Simulation summary

ordered Ta₀.₂₅Nb₀.₇₅N (Pmm2), neutral Nb vacancy defect (site 3 of 3), 32-atom cell, from the pure elements by PET-OMat-S (machine-learned potential) → formation enthalpy 1.32 eV
Sn₂Pb₃Se₄Te (I4mm), neutral Pb vacancy defect (next to 5 Se and 1 Te), 30-atom cell, from the pure elements by SevenNet-l3i5 (machine-learned potential) → formation enthalpy 1.12 eV
Ti₂CN (R3̄m), neutral Ti vacancy defect (next to 6 C), 32-atom cell, from the pure elements by r2SCAN+rVV10 (remark: doubtful: it includes the strain energy of another functional's geometry) → formation enthalpy 7.88 eV
trigonal Te (P3121), neutral Te vacancy, 27-atom cell, from the pure elements by LDA (remark: doubtful) → formation enthalpy 1.29 eV; vs observed: Te (P3121): vacancy formation energy 0.8 eV (single crystal, approximate, from quenched-in acceptor concentration attributed to vacancies, quenching)